Simulation summary

- TiTe₂, sheet: MACE-MPA-0 (machine-learned potential) (remark: without LO-TO splitting) highest phonon wavenumber at q = 0 (without LO–TO splitting) 257 cm⁻¹
- BaCaTi2O6 (P4/mmm), +1.8% shear strain between [110] and [001]: HSE06 calculated lowest direct bandgap 3.573 eV